Calculated properties

Crystal	Space group	System	Functional	Surface energy [J/m²]
(100) Mg2ZnO3 surface	#36	9.8 Å thick film	MACE-MPA-0 (machine-learned potential)	1.35